DFT results

Calculations on the (100) surface plane of gold tin antimonide Au₃SnSb₂ [I4/mmm] (slab thickness = 6.0 Å) with vdW-DF2 yield a computed energy band gap of 0.00 eV.

When NbCo2 (Fd-3m) is measured, a = 6.758 Å (C15 Cu2Mg type). With r²SCAN, we obtain for C15 NbCo₂ a cell parameter a of 6.672 angstrom.

With HSE06+D3(BJ), we obtain for the As_S defect (site 1 of 5) in ordered Hf₀.₈Zr₀.₂S₂ [C2/m] (As doping level: 10%) a computed maximum gap around the Fermi energy of 0.367 eV and a computed occupied-unoccupied gap of 0.000 eV.

Calculations on a neutral W vacancy in HfWSi [Pnma] (24-atom cell) with r²SCAN yield a mean outward relaxation of the nearest neighbours around the defect of -0.058 angstrom and a maximum atomic displacement in the host lattice of 0.140 angstrom.

Calculations on L12 TaIr3 [Pm-3m] with sX-LDA yield a density of states within about 0.2 eV of the Fermi energy of 0.288 states/eV per atom and an average Fermi velocity of 8.101 10⁵ m/s.

With GGA-PBEsol, we obtain for the neutral Rhᵢ defect in strontium rhodium cobalt oxide SrRhCoO₆ [P312] (relative to the pure elements, supercell of 27 atoms) a defect formation energy of -1.93 eV.

With GGA-PBEsol, we obtain for a neutral S-on-Sb antisite in La3Sb2S [P-3m1] (24-atom cell, from the pure elements) a defect formation energy of -1.67 eV.

Calculations on the Mo_V defect in copper vanadium sulfide Cu₃VS₄ [I4̄2m] (sublattice concentration 1/4) with r²SCAN yield an energy of substitution of 1.31 eV.

With optPBE-vdW, we obtain for the neutral V_La defect in Ca-La-Zn compound CaLa₂Zn [P4/mmm] (relative to the pure elements, supercell of 32 atoms) (remark: doubtful: it includes the strain energy of another functional's geometry) a defect formation energy of 1.50 eV.

With GGA-PBEsol, we obtain for the (001) surface plane of Y-Zn-Sn compound YZn₂Sn₂ [Cmcm] (slab thickness = 8.6 Å) an electron work function of 4.02 eV.

Calculations on the Re_Fe defect in K₂FeC₄O₄ [Fddd] (sublattice concentration 1/4) with mBEEF yield a total magnetic moment per cell of 1 μB and a maximum local spin moment of 0.153 μB.

Calculations on the (100) surface of PdNiSn [P21/m] (7.7 Å film) with PET-OMat-S (machine-learned potential) yield a surface energy of 1.19 J/m^2.

With MEAM (force field), we obtain for the Mn-Cr-Co compound Mn₂Cr₆Co [Immm] (remark: doubtful: it relaxed to a cell whose proportions differ from the given one's by over 8%) a G_H of 54.40 GPa, an E_Hill of 147.5 GPa, a highest Gamma-point phonon wavenumber of the calculated cell of 268.7 cm⁻¹, a Mn₈Co–Cr₈Co mixing energy (I4/mmm endmembers as reference) of -62.27 meV per atom, a Poisson's ratio (Hill) of 0.355 and a polycrystalline P-wave velocity of 5.722 km/s.

Calculations on the neutral Nᵢ defect in Nb-Mo compound Nb₇Mo₅ [Cmmm] (24-atom simulation cell) with r²SCAN+rVV10 yield a density of states within about 0.4 eV of the Fermi energy of 0.635 states/eV per atom.

Calculations on Rb2Na3Br5 [C2/m] with HSE yield an enthalpy of formation of -1.80 eV/atom.

Calculations on a neutral Zn vacancy in SrZnBiSb [C2/m] (32-atom cell) with GGA-PBEsol yield a computed occupied-unoccupied gap of 0.000 eV.

Calculations on the Ag_Ti defect in Ti-Ta-Al compound TiTaAl₄ [Cmcm] (sublattice concentration 1/6) with LAK (remark: doubtful: it includes the strain energy of another functional's geometry) yield an energy of substitution of 2.26 eV.

With r²SCAN, we obtain for the Mg-Cd-Y-Ag compound Mg₄Cd₂Y₃Ag₃ [Imm2] a K_0 of 60 GPa.

Calculations on the cesium nickel sulfide Cs₂Ni₃S₄ [Fmmm] with SevenNet-0+D3(BJ) (machine-learned potential) yield a V/N of 23.2 A^3/atom.

With GGA-PBEsol, we obtain for a film with its surfaces parallel to the (0001) planes of magnesium iron germanide MgFe₆Ge₄ (around 13 Å in thickness, indices relative to the ordered structure's axes, outermost Ge exchanged for Sn) a magnetic moment of 0.90 μ_B/atom.

With r²SCAN+rVV10+SOC, we obtain for a nanosheet of LuHCl [R3̄m] (1-layer) a computed energy band gap of 0.00 eV.

Calculations on a neutral Au vacancy in MgScAu2 [P63/mmc] (32-atom cell, from the pure elements) with r²SCAN yield a defect formation energy of 1.64 eV.

Calculations on the In_Mg defect in Mg-Y-Rh compound MgY₂Rh [P4/mmm] (sublattice concentration 1/8) with GGA-PBEsol yield an energy of substitution of -1.07 eV.

Calculations on a film with its surfaces parallel to the (100) planes of scandium nickel carbide ScNiC₂ (ca. 8 Å thick) with r²SCAN yield a density of states within about 0.2 eV of the Fermi energy of 0.451 states/eV per atom.